When a neutral Pd vacancy defect (site 4 of 5) in InPd₁₄Sb [#123] (32-atom cell) is calculated with r2SCAN+rVV10, the N(E) within ~0.4 eV of EF is 1.075 states/eV per atom.
We ran r²SCAN on MnP-type nickel monosilicide(001) [#62] (5.5 Å film) and found that its N(E) within ~0.2 eV of EF is 0.562 states/eV per atom.
When a Sn dopant on a Pb site (5-fold site) in ordered Cs₀.₇₅Na₀.₂₅Pb [#11] (1 in 16) is calculated with HSE (remark: doubtful: it includes the strain energy of another functional's geometry), the substitution energy is 0.01 eV.
When GaIr₂Ti [#139] is calculated with r²SCAN, the N(E) within ~0.4 eV of EF is 0.244 states/eV per atom.
When BaGePtSr [#160] is calculated with HSE (remark: doubtful: it includes the strain energy of another functional's geometry), the ΔEf is -0.77 eV/atom.
We ran GGA-PBEsol on a neutral Rb vacancy defect (9-fold site) in BiCs₄Rb₂Sb [#187] (32-atom cell, from the pure elements) and found that its energy of formation is 1.14 eV.
We ran TM on Br₃INa [#2] and found that its hole effective mass (harmonic mean over directions) is 1.547 m_e.
We ran r2SCAN+SOC on the (100) surface of Ag5Cu3 [I4mm] (9.9 Å film) and found that its theoretical band-gap energy is 0.00 eV.